{"formula": "non-crystalline In-Ga oxide of metal composition In:Ga = 1:2", "case": "O atom (bonded to 3 In; 3.52 Å from the defect) at interstitial H (charge -1; as a hydroxyl; nearest metals Ga at 2.5 Å, In at 2.6 Å, Ga at 2.8 Å, In at 2.9 Å and Ga at 2.9 Å)", "xc": "HSE06 on r²SCAN geometries", "remark": "such values missed their lab check; a learned potential made the glass; metals trap two of the electrons, and in HSE06 such forms are almost never as stable as charge +1; includes a lasting rearrangement of the glass; the sign means little, as η is near 1", "electric quadrupole coupling constant C_Q of the O-17 nucleus [MHz]": 5.04}